According to r²SCAN+rVV10, the band of the bend of SiH bonded to three Si (8 modes per cell) at the reacting site after the step GaCl3(g) → GaCl2* + Cl* (at two bonded surface atoms (bare Si and bare Si)) on otherwise H-passivated (110) surface of Si (cell area 1.3 nm²) (remark: the product may have lower forms) has a harmonic wavenumber of the band's lowest mode of 604 cm-1 and a harmonic wavenumber of the band's highest mode of 652 cm-1.